Crystal  Symmetry  Case  Theory  Remark  Result
ordered ZnSe0.75Te0.25  Cm  -  GW (G₀W₀@r2SCAN)  -  calculated bandgap 2.16 eV
TiAg3  P6_3/mmc  +2% biaxial strain in the (0001) plane  DFT-r2SCAN  -  average DOS within approximately ±0.2 eV of the Fermi level 0.713 states/eV per atom; spin polarization near E_F 34.18 %; largest atomic spin magnetic moment 1.278 μ_B
ordered CuFeTe1.5S0.5  C2  -  PET-OMat-S (machine-learned potential)  not the ground state  cell volume per atom 22.5 Å3/atom
Ca2AgIn  P4/mmm  -  LDA (VWN)  doubtful  mean Fermi velocity ⟨v_F⟩ 4.714 10⁵ m/s